Simulation summary

compound; space group; case; functional; result
AlB2P3; P3m1; uniaxially strained by -0.75% along [0001]; r2SCAN meta-GGA; wavenumber of the lowest-lying optical phonon at the Brillouin zone centre (negative if imaginary) 122.3 1/cm
ordered In0.2Ga0.8N; R3m; -; DFT (PBEsol); wavenumber of the lowest-lying optical phonon at the Brillouin zone centre (negative if imaginary) 66.05 1/cm
SrGaN; P4/nmm; -2% uniaxial strain along [100]; MACE-MPA-0 (machine-learned potential); wavenumber of the lowest-lying optical phonon at the Brillouin zone centre (negative if imaginary) 62.56 1/cm
Co-Pt-Al compound CoPtAl5; Cm; -; MACE-MPA-0 (machine-learned potential); wavenumber of the lowest-lying optical phonon at the Brillouin zone centre (negative if imaginary) 64.35 1/cm
nickel silver telluride (NiAgTe); P4/nmm; -; HSE06 hybrid DFT; wavenumber of the lowest-lying optical phonon at the Brillouin zone centre (negative if imaginary) 60.66 1/cm
manganese gallium germanide (Mn2GaGe); Fm-3m; -; DFT (PBEsol); wavenumber of the lowest-lying optical phonon at the Brillouin zone centre (negative if imaginary) 173.6 1/cm
L12 ZrPt3; Pm-3m; -; r2SCAN meta-GGA; wavenumber of the lowest-lying optical phonon at the Brillouin zone centre (negative if imaginary) 112.2 1/cm
PtTe5; Cmmm; at 1.5 GPa; optB88-vdW; wavenumber of the lowest-lying optical phonon at the Brillouin zone centre (negative if imaginary) 22.84 1/cm
ScAlO3 (scandium orthoaluminate); P2_1/m; +3% isotropic strain within the (100) plane; DFT (PBEsol); "wavenumber of the lowest-lying optical phonon at the Brillouin zone centre (negative if imaginary) 124.0 1/cm; mean electronic dielectric constant ε∞ 3.594; orientationally averaged refractive index in the long-wavelength limit 1.896"
Hf-Au compound HfAu2; I4/mmm; -; HSE06 hybrid DFT; wavenumber of the lowest-lying optical phonon at the Brillouin zone centre (negative if imaginary) 94.86 1/cm
lithium lanthanum sulfide (LiLaS2); P-3m1; -; DFT (PBEsol); "wavenumber of the lowest-lying optical phonon at the Brillouin zone centre (negative if imaginary) -89.40 1/cm; mean electronic dielectric constant ε∞ 6.011; orientationally averaged refractive index in the long-wavelength limit 2.452; birefringence (ne − no) -0.276"
Ga4BAs5; I-4m2; uniaxially strained by -2% along [100]; GFN1-xTB (tight binding); wavenumber of the lowest-lying optical phonon at the Brillouin zone centre (negative if imaginary) 40.33 1/cm